Simulation summary

DFT (PBEsol) predicts that Ta3Ni2 in #139 has a lowest optical-branch frequency at the BZ center (negative for an imaginary mode) of 102.8 1/cm.
MS0 predicts that Mg2NF in I41/amd has a formation energy per atom of -1.89 eV atom⁻¹.
r2SCAN meta-GGA gives Ni2CuSn in #139 (biaxially strained by -2% in the (001) plane) (remark: without LO-TO splitting) an ω_max(Γ) of 247 1/cm.
r2SCAN meta-GGA gives NbZrGe2As2 in #99 a lowest optical-branch frequency at the BZ center (negative for an imaginary mode) of 96.78 1/cm.
WC predicts that Ca2Au3 in #164 has a formation energy per atom of -0.54 eV atom⁻¹.
SCAN predicts that PtCd5 in #187 has a mean atomic volume of 19.6 A^3/atom.
revTPSS predicts that Ba3In2O5Se in #123 has a m_h* (harmonic average over directions) of 0.754 m_0.
TPSS predicts that Ca3SeSiC2 in Cmmm (remark: doubtful: it includes the strain energy of another functional's geometry) has a mixing enthalpy with respect to Cmmm Ca3SeC3 and Cmmm Ca3SeSi3 of 295.2 meV/atom.
r2SCAN meta-GGA predicts that InAlPAs in #115 has a stiffness matrix element C33 of 106.5 GPa, a stiffness matrix element C44 of 50.19 GPa, a Voigt-Reuss-Hill Poisson ratio ν_VRH of 0.273, a Vickers hardness predicted by an empirical model of 5.881 GPa, a v_L (polycrystal) of 5.419 km s⁻¹ and a polycrystalline transverse sound velocity of 3.027 km s⁻¹.
DFT (PBEsol) predicts that GaAlN2 in #160 ((0001) in-plane biaxial strain of +2%, no out-of-plane cell relaxation) has a calculated band-gap energy of 2.42 eV.
DFT (PBEsol) predicts that SrMg2S3 in #164 has a lowest optical-branch frequency at the BZ center (negative for an imaginary mode) of 105.3 1/cm, an average ε_∞ of 5.482, a directionally averaged lattice thermal conductivity κ_L at 300 K of 4.311 W m⁻¹ K⁻¹, a κ_L perpendicular to c at 300 K of 4.591 W m⁻¹ K⁻¹, a c-axis phonon thermal conductivity κ_ph at T = 300 K of 3.751 W m⁻¹ K⁻¹ and a κ_l,avg (300 K, no isotope scattering) of 4.373 W m⁻¹ K⁻¹.
r2SCAN meta-GGA gives NaSnP in #156 a cell parameter a of 3.890 Å, a cell parameter along the c axis of 5.875 Å, a mass density of 3.725 g/cm3 and an average nearest-neighbor distance of 2.714 Å.
DFT (PBEsol) predicts that KAgF2 in #194 (biaxially strained by -3% in the (11-20) plane) has an ε_s of 8.5.
PET-OMat-S (machine-learned potential) predicts that LuNiCuZn in R3m (remark: without LO-TO splitting) has an ω_max(Γ) of 236 1/cm.
r2SCAN+rVV10 gives Ge2S3 in #148 (ε_[0001] = +1%, uniaxial) (remark: without LO-TO splitting) an ω_max(Γ) of 315 1/cm.
HSE06 hybrid DFT gives B2CSe in #122 (remark: doubtful: it includes the strain energy of another functional's geometry) a formation energy per atom of 0.03 eV atom⁻¹.